Computed values

At the DFT-PBEsol level, the (001) surface of PtGeSb (P21/c) (5.8 Å film) shows a surface energy of 0.8 J/m².

At the hybrid DFT (HSE06) level, the Ti2WCu4Al(010) surface (P21/m) (film 8.3 angstroms in thickness) (remark: doubtful: it includes the strain energy of another functional's geometry) shows a surface energy of 2.0 J/m².

At the BEEF-vdW level, the Ti5MnPt6(001) surface (Immm) (film 17.6 angstroms in thickness) (remark: doubtful: it includes the strain energy of another functional's geometry) shows a surface energy of 2.1 J/m².

According to r²SCAN+D3(BJ), the (100) surface of CaMgCu (P4/nmm) (12.7 Å film) has a surface energy of 1.0 J/m².

At the SCAN+rVV10 level, the (110) surface of MgHf2Zr (P4mm) (4.4 Å film) (remark: doubtful: it includes the strain energy of another functional's geometry) shows a surface energy of 1.6 J/m².

According to DFT-PBEsol, the TiVCoAl(110) surface (F-43m) (film 10.5 angstroms in thickness) has a surface energy of 2.4 J/m².

At the DFT-PBEsol level, the PrTeCl(100) surface (P4/nmm) (film 4.4 angstroms in thickness) shows a surface energy of 0.3 J/m².

According to hybrid DFT (HSE06), the (100) surface of YRu2Ge2 (I4/mmm) (6.3 Å film) (remark: doubtful: it includes the strain energy of another functional's geometry) has a surface energy of 2.2 J/m².

At the hybrid DFT (HSE06) level, the TiRh5Ga4(101) surface (P4/mmm) (film 11.5 angstroms in thickness) (remark: doubtful: it includes the strain energy of another functional's geometry) shows a surface energy of 2.2 J/m².

According to DFT-PBEsol, the In4HgSe3(110) surface (Pmn21) (film 12.0 angstroms in thickness) has a surface energy of 0.4 J/m².

At the DFT-PBEsol level, the BaSr2Pd2(100) surface (Cmc21) (film 8.9 angstroms in thickness) shows a surface energy of 0.6 J/m².

According to DFT (r2SCAN), the (11-20) surface of BaLa2Co (P-3m1) (6.1 Å film) has a surface energy of 0.6 J/m².

At the r²SCAN+rVV10 level, the InNiO3(11-20) surface (R3c) (film 5.2 angstroms in thickness) (remark: doubtful: it includes the strain energy of another functional's geometry) shows a surface energy of 1.4 J/m².

At the HSE03 level, the Ti3Ru(110) surface (P4/mmm) (film 6.4 angstroms in thickness) (remark: doubtful: it includes the strain energy of another functional's geometry) shows a surface energy of 2.1 J/m².

At the DFT (LDA) level, the Cd3Zn3S4Se2(100) surface (C2) (film 12.1 angstroms in thickness) (remark: doubtful: it includes the strain energy of another functional's geometry) shows a surface energy of 0.5 J/m².

At the PET-OMAD-S (machine-learned potential) level, the YSc4(110) surface (I4/mmm) (film 7.0 angstroms in thickness) shows a surface energy of 1.1 J/m².

At the hybrid DFT (HSE06) level, the Co4CuSe8(001) surface (F-43m) (film 4.9 angstroms in thickness) (remark: doubtful: it includes the strain energy of another functional's geometry) shows a surface energy of 0.7 J/m².

According to DFT (r2SCAN), the (010) surface of Ga4AlAsSb4 (Cm) (4.3 Å film) has a surface energy of 0.5 J/m².

According to GAM, the ordered K0.6Na0.4I(010) surface (Immm) (film 6.8 angstroms in thickness) (remark: doubtful: it includes the strain energy of another functional's geometry) has a surface energy of 0.1 J/m².

According to DFT (r2SCAN), the Ru2PtAl3(100) surface (Cmmm) (film 8.4 angstroms in thickness) has a surface energy of 2.4 J/m².

At the DFT-PBEsol level, the KScRu2O6(100) surface (Imm2) (film 11.3 angstroms in thickness) (remark: doubtful) shows a surface energy of 1.1 J/m².

At the DFT (r2SCAN) level, the Al3PAs2(010) surface (Imm2) (film 6.0 angstroms in thickness) shows a surface energy of 0.9 J/m².

At the vdW-DF-C09 level, the RhAg8(001) surface (I4/mmm) (film 6.1 angstroms in thickness) (remark: doubtful: it includes the strain energy of another functional's geometry) shows a surface energy of 1.6 J/m².

At the PET-OMAD-S (machine-learned potential) level, the (10-10) surface of BaRh2In (R-3m) (8.0 Å film) shows a surface energy of 1.2 J/m².